Calculations on Co4FePt3 intermetallic in I4/mmm with PW91 yield a computed energy band gap of 0.00 eV.
With PBEsol, we obtain for LiAlSn2O6 in R3 (+1.2% biaxial strain in the (0001) plane) a computed energy band gap of 2.33 eV.
Calculations on hexagonal BN (+1.5% uniaxial strain along [1-100]) with HSE06@PBE yield a computed energy band gap of 4.74 eV. In experiments on unstrained BN (hexagonal (α-BN), P63/mmc), the band gap is 6.0 eV (approximate).
Calculations on CeYCo6B4 in P6/mmm (+3% biaxial strain in the (0001) plane, other dimensions held) with r2SCAN yield a computed energy band gap of 0.00 eV.
With HSE06@PBE, we obtain for CsKAgBiBr6 in F-43m a computed energy band gap of 2.04 eV.
With revPBE+SOC, we obtain for fluorite-type PtGa2 in Fm-3m a computed energy band gap of 0.00 eV. As measured, it has a band gap of 0 eV (CaF2 type, a metal, no gap).
With GW (G₀W₀@PBE), we obtain for gallium aluminum arsenide (GaAl3As4) in P-4m2 a computed energy band gap of 1.94 eV. In the lab, Ga0.25Al0.75As (alloy, F-43m) shows a band gap of 2.0 eV (300 K, indirect, Schottky barrier photoresponse).
With GW (G₀W₀@LDA), we obtain for cesium chloride (CsCl) in Pm-3m (-4.5% biaxial strain in the (110) plane) a computed energy band gap of 7.45 eV. As measured, unstrained CsCl (Pm-3m) has a band gap of 8.3 eV.
Calculations on lead zirconium oxide (PbZrO3) in P4mm with WC yield a computed energy band gap of 2.05 eV.
Calculations on tetragonal Zn3P2 with HSEsol yield a computed energy band gap of 1.07 eV. When it is measured, the band gap is 1.5 eV.
Calculations on barium strontium zirconium oxide (BaSrZr2O6) in Fm-3m (+1.6% biaxial strain in the (111) plane) with PBE yield a computed energy band gap of 3.09 eV.
Calculations on Ga2AlP2As in P3m1 (-2% uniaxial strain along [1-100]) with GW (G₀W₀@PBE) yield a computed energy band gap of 1.79 eV.
With rev-vdW-DF2, we obtain for WV3SeTe7 in Pm (on the lattice of WMo3SeTe7) a computed energy band gap of 0.00 eV.
With PBEsol, we obtain for indium gallium aluminum nitride (In2Ga3Al3N8) in Pm (+1% biaxial strain in the (100) plane) a computed energy band gap of 1.42 eV.
With r2SCAN+SOC, we obtain for Pt7Au intermetallic in Fm-3m a computed energy band gap of 0.00 eV.
With r2SCAN, we obtain for PbSi3C2Ge2 in Pm a computed energy band gap of 0.00 eV.